Q: What does HISS give for oxygen vacancy in amorphous mixed Ga–Zn oxide, metal ratio Ga:Zn = 5:1 (174-atom sample no. 5, Fermi level at the conduction band minimum, against ½O2) (remark: a learned potential made the glass; not checked against measurements; corrected for the glass's own relaxation)?
A: The formation plus migration energy for long-range diffusion, from the lowest-energy site, charge state +2 is 5.75 eV.

Q: What does hybrid DFT (HSE06) give for H interstitial in amorphous InGaZnO4 (cooling rate 270 K/ps) (168-atom sample no. 5, Fermi level at the conduction band minimum, against ½H2) (remark: a learned potential made the glass; the activation energy is too high, to judge by measurements)?
A: The formation plus migration energy for long-range diffusion, from the lowest-energy site, charge state +1 is -0.03 eV.

Q: What does HSE06 (relaxed in HSE06) give for H interstitial in amorphous In-Ga-Mg-O (In:Ga:Mg = 1:1:1) (154-atom sample no. 1, Fermi level at the conduction band minimum, against ½H2) (remark: a learned potential made the glass; the activation energy is too high, to judge by measurements on In-Ga-Zn oxides; corrected for the glass's own relaxation)?
A: The formation plus migration energy for long-range diffusion, from the lowest-energy site, charge state +1 is 0.74 eV.

Q: What does DD-PBE0 give for H_i defect in amorphous In-W oxide, cation ratio In:W = 5:1 (165-atom sample no. 5, Fermi level at the conduction band minimum, against ½H2) (remark: a learned potential made the glass; the activation energy is too high, to judge by measurements on In-Ga-Zn oxides)?
A: The formation plus migration energy for long-range diffusion, from the lowest-energy site, charge state +1 is 0.71 eV.

Q: What does HISS give for interstitial H in amorphous In-Ga-Zn oxide (In:Ga:Zn = 1:1:2) (162-atom sample no. 6, Fermi level at the conduction band minimum, against ½H2) (remark: a learned potential made the glass; the activation energy is too high, to judge by measurements)?
A: The formation plus migration energy for long-range diffusion, from the lowest-energy site, charge state +1 is 0.48 eV.

Task: estimate the HSE06 (relaxed in HSE06) result for interstitial H in amorphous In-Ga-Zn oxide (In:Ga:Zn = 10:1:1) (177-atom sample no. 5, Fermi level at the conduction band minimum, against ½H2) (remark: a learned potential made the glass; the activation energy is too high, to judge by measurements).
Answer: formation plus migration energy for long-range diffusion, from the lowest-energy site, charge state +1 -0.32 eV

Q: What does hybrid DFT (HSE06) give for H interstitial in amorphous In-Ga-Zn-O (In:Ga:Zn = 3:1:2) (168-atom sample no. 6, Fermi level at the conduction band minimum, against ½H2) (remark: a learned potential made the glass; the activation energy is too high, to judge by measurements; corrected for the glass's own relaxation)?
A: The formation plus migration energy for long-range diffusion, from the lowest-energy site, charge state +1 is -0.04 eV.